Simulation summary

Q: What does r2SCAN+SOC give for neutral antisite tungsten on the aluminum sublattice (site 1 of 3) in WAl3 (Pmm2, No. 25) (32-atom simulation cell, Al-rich chemical potentials)?
A: The formation enthalpy is 1.47 eV.

Q: What does HISS give for NiAgCu2 (P4/mmm, No. 123)?
A: The electronic density of states near the Fermi level (within about 0.4 eV) is 0.268 states/eV per atom.